Sn3Zn3Se5Te (P3m1); DFT-r2SCAN; spectral reflectance at 589 nm: 26.14 %; real part of the complex refractive index at 589 nm: 2.954; k at 589 nm: 0.603; real part of the complex refractive index at 193 nm: 1.454; k at 193 nm: 2.053
Cu5Ni2Al (C2/m, no. 12); DFT-PBEsol; spectral reflectance at 589 nm: 61.10 %; real part of the complex refractive index at 589 nm: 2.092; k at 589 nm: 3.457; real part of the complex refractive index at 193 nm: 1.215; k at 193 nm: 1.855
SnZn3Si2O8 (C2/m, no. 12); DFT-HSE06; spectral reflectance at 589 nm: 9.515 %; real part of the complex refractive index at 589 nm: 1.892; k at 589 nm: 0.000; real part of the complex refractive index at 193 nm: 1.887; k at 193 nm: 0.480
Pd5YS (P4/mmm, no. 123); DFT-r2SCAN; spectral reflectance at 589 nm: 52.33 %; real part of the complex refractive index at 589 nm: 2.953; k at 589 nm: 3.025; real part of the complex refractive index at 193 nm: 1.225; k at 193 nm: 1.866
SnSc3N2 (P63/mmc, no. 194), pressure: 6 GPa; TPSS; spectral reflectance at 589 nm: 53.87 %; real part of the complex refractive index at 589 nm: 2.708; real part of the complex refractive index at 193 nm: 1.678; k at 193 nm: 1.892
NbHfCa2Se6 (P4/mmm, no. 123); DFT-r2SCAN; spectral reflectance at 589 nm: 45.48 %; real part of the complex refractive index at 589 nm: 2.731; k at 589 nm: 2.473; real part of the complex refractive index at 193 nm: 1.853; k at 193 nm: 1.284
Mn8ReW3 (P3m1, no. 156); DFT-PBEsol (remark: doubtful: two programs disagree under PBEsol); spectral reflectance at 589 nm: 66.30 %; k at 589 nm: 4.449; k at 193 nm: 2.737
Al5CoMn4 (P4/mmm, no. 123), +1% (001) biaxial strain; DFT-PBEsol; spectral reflectance at 589 nm: 50.01 %; real part of the complex refractive index at 589 nm: 2.470; k at 589 nm: 2.779; real part of the complex refractive index at 193 nm: 2.327; k at 193 nm: 2.534
Sn2CrHf6 (P-62m, no. 189); DFT-PBEsol; spectral reflectance at 589 nm: 51.42 %; real part of the complex refractive index at 589 nm: 3.371; real part of the complex refractive index at 193 nm: 1.814; k at 193 nm: 2.209
dichromium boride (I4/mcm, no. 140), under uniaxial strain of +2% in the [001] direction; DFT-r2SCAN; spectral reflectance at 589 nm: 59.90 %; real part of the complex refractive index at 589 nm: 3.539; real part of the complex refractive index at 193 nm: 1.350; k at 193 nm: 2.466
Zn2Cd2MgO5 (C2221, no. 20); DFT-r2SCAN; spectral reflectance at 589 nm: 12.83 %; real part of the complex refractive index at 589 nm: 2.034; k at 589 nm: 0.358; real part of the complex refractive index at 193 nm: 1.903; k at 193 nm: 0.492; strong-absorption onset (α = 10 μm⁻¹): 2.702 eV
ZrPdGe2 (P4/nmm), on the lattice of ZrCoGe2; DFT-PBEsol; spectral reflectance at 589 nm: 64.14 %; real part of the complex refractive index at 589 nm: 2.989; k at 589 nm: 4.175; real part of the complex refractive index at 193 nm: 1.637; k at 193 nm: 2.228
HfZrI4Cl2 (C2), +1% biaxial strain in the (001) plane; rev-vdW-DF2; spectral reflectance at 589 nm: 14.46 %; real part of the complex refractive index at 589 nm: 2.224; k at 589 nm: 0.070; real part of the complex refractive index at 193 nm: 2.227; k at 193 nm: 1.208
Au3AgNi8 (P-6m2, no. 187); DFT-r2SCAN; spectral reflectance at 589 nm: 64.91 %; real part of the complex refractive index at 589 nm: 2.221; k at 589 nm: 3.865; real part of the complex refractive index at 193 nm: 1.325; k at 193 nm: 1.526
Zr4TiZn5 (P4/mmm); DFT-r2SCAN; spectral reflectance at 589 nm: 56.53 %; real part of the complex refractive index at 589 nm: 3.659; k at 589 nm: 3.459; real part of the complex refractive index at 193 nm: 1.934; k at 193 nm: 1.786
germanium monoselenide (Pmma, no. 51); mBEEF; spectral reflectance at 589 nm: 21.10 %; real part of the complex refractive index at 589 nm: 2.686; k at 589 nm: 0.176; real part of the complex refractive index at 193 nm: 1.868; k at 193 nm: 2.410; vs experiment: GeSe (Pnma): refractive index = 4.25 (at 589 nm)
Rb2GeBr3Cl2I (P1, no. 1); DFT-PBEsol; spectral reflectance at 589 nm: 12.87 %; real part of the complex refractive index at 589 nm: 1.964; real part of the complex refractive index at 193 nm: 2.276; k at 193 nm: 0.958
Ti3Pb (Pm-3m); AM05; spectral reflectance at 589 nm: 63.24 %; real part of the complex refractive index at 589 nm: 2.567; k at 589 nm: 3.899; real part of the complex refractive index at 193 nm: 1.107; k at 193 nm: 2.747
In (I4/mmm), +3% uniaxial strain along [001]; DFT-r2SCAN; spectral reflectance at 589 nm: 88.74 %; real part of the complex refractive index at 589 nm: 1.154; k at 589 nm: 6.032; real part of the complex refractive index at 193 nm: 0.126; k at 193 nm: 1.819; vs experiment: unstrained In (I4/mmm): refractive index = 1.83 (at 1050 nm, 298 K)
InGa3AsSb3 (P3m1); r2SCAN-L; spectral reflectance at 589 nm: 41.94 %; real part of the complex refractive index at 589 nm: 4.487; k at 589 nm: 0.898; real part of the complex refractive index at 193 nm: 0.794; k at 193 nm: 2.245
Al3Ga2N3P2 (R3m, no. 160); DFT-r2SCAN; spectral reflectance at 589 nm: 20.86 %; real part of the complex refractive index at 589 nm: 2.678; k at 589 nm: 0.088; real part of the complex refractive index at 193 nm: 2.444; k at 193 nm: 2.191
TiIr (Pm-3m), at 8 GPa; DFT-r2SCAN; spectral reflectance at 589 nm: 41.37 %; k at 589 nm: 1.896; real part of the complex refractive index at 193 nm: 1.008
BaO4 (P2/m, no. 10); rev-vdW-DF2 (remark: doubtful: the cell isn't fully relaxed); spectral reflectance at 589 nm: 4.995 %; real part of the complex refractive index at 589 nm: 0.637; k at 589 nm: 0.052; real part of the complex refractive index at 193 nm: 1.638; k at 193 nm: 0.549
4H-germanium, under +3% shear between [11-20] and [1-100]; r2SCANh (remark: doubtful: the k-mesh, or the interpolation on it, may be too coarse); spectral reflectance at 589 nm: 41.50 %; real part of the complex refractive index at 589 nm: 4.579; vs experiment: unstrained Ge (Fd-3m): refractive index = 3.98 (298 K, low-frequency limit)